DFT results

formula, system, functional, remark, core-level Hf 4f binding-energy shift (relative to the mean line inside the amorphous HfO2 without the defect) [eV]
HfO2 on In2O3 (both amorphous), Hf atom (bonded to 6 O at 1.94 to 2.22 Å; 2.4 Å from the defect's centre; 0.7 Å into the amorphous HfO2 from the interface) at an O vacancy (charge +2; 1.3 Å into the amorphous In2O3 from the interface) in a stack, r2SCAN ΔSCF on HSE06 geometries, atoms' shifts narrowly missed their lab check; one small model of the interface; includes a wider rearrangement of the stack; the frozen core made Hf's shifts 21% too large in test molecules, -0.22